{"formula": "bare Mo(110)", "case": "reaction Mo(C6H6)2 → C12H11Mo* + H* (by C-H scission) at a full inhibitor layer of bis(dimethylamino)dimethylsilane (bound by SiMe2(NMe2)2 → SiC6H17N2* + ½ H2; 2.0 per nm²), less one molecule per cell,, 1.54 nm² cell, gas at 10 Pa", "xc": "transition-state theory on rev-vdW-DF2//r²SCAN+rVV10", "remark": "not checked against measurements; a structure isn't fully relaxed; an unconfirmed saddle; assumes that the H is carried off; its electronic state is in doubt; the inhibitors move aside, over an unknown barrier; with estimated vibrations", "log10 of the site-normalised net rate (s⁻¹) at 150 °C, parallel reactions not considered": 4.2, "log10 of the site-normalised net rate (s⁻¹) at 250 °C, parallel reactions not considered": 4.2, "log10 of the site-normalised net rate (s⁻¹) at 350 °C, parallel reactions not considered": 4.1}
{"formula": "amorphous SiO2 surface bearing 4.1 OH groups per nm²", "case": "reaction Ru(PhEt)(Et-chd) → Ru(PhEt)* + Et-chd (Ru(PhEt)(Et-chd) = (1-ethyl-1,4-cyclohexadiene)(ethylbenzene)ruthenium) at a full inhibitor layer of acetic acid (bound by AcOH + OH* → C2H3O2* + H2O; 3.4 per nm²), 10 Pa gas pressure, 1.45 nm² cell", "xc": "transition-state theory on r²SCAN+rVV10", "remark": "not checked against measurements; from a constrained structure, not a true saddle; one patch of a glass that a learned potential made; the constraint may raise the top; the slab has a lower form; the true top may be higher; with estimated vibrations", "log10 of the site-normalised net rate (s⁻¹) at 150 °C, parallel reactions not considered": -30.5, "log10 of the site-normalised net rate (s⁻¹) at 250 °C, parallel reactions not considered": -25.1, "log10 of the site-normalised net rate (s⁻¹) at 350 °C, parallel reactions not considered": -21.4}